With DFT-PBEsol, we obtain for GaAl2F9 (space group P4/mmm) (-1% uniaxial strain along [110]) a mean transverse strain of 0.332 %.